DFT results

Compound & System & Method & Remark & Result \\
\hline
free pair of neutral phosphorus and chlorine atoms & lowest state found, referenced to the free atoms & scalar-relativistic MP2 & not checked against measurements & interaction energy (0.45 Å apart) 871.1 eV; interaction energy (0.5 Å apart) 645.6 eV; interaction energy (0.6 Å apart) 380.7 eV; interaction energy (0.7 Å apart) 242.8 eV; interaction energy (0.8 Å apart) 163.9 eV; interaction energy (0.9 Å apart) 110.8 eV \\
antipolar orthorhombic (Pbca) HfO2 with C on 3.12% of the cation sites & stress-free, one quasi-random Hf31CO64 cell & PBEsol & not checked against measurements & energy relative to the polar Pca21 phase -12.8 meV per formula unit \\
3C-SiC & Sb dopant on a Si site, q = +1 & HSE06 & from a small supercell, whose images affect the defect strongly & distance from Sb to C (the 4 nearest C) 2.05 Å; stretching force constant between Sb and C (the 4 nearest C) 14.7 eV/Å² \\
α-cristobalite SiO2(101) with 4.9 single silanols per nm² & etch step (*O)GeF3 + HCl(g) → *OH + GeClF3(g) (HCl breaking the last Ge-O back bond; once the site has reacted with 2 HF; Ge in place of the reacting Si atom; the site also has a dative bond to *OH), 1.63 nm² cell & HSE06-D3(BJ)//r2SCAN+rVV10 with a ωB97M-V cluster correction & not checked against measurements; a better way to the gas may need less & desorption energy of the gaseous product 0.51 eV \\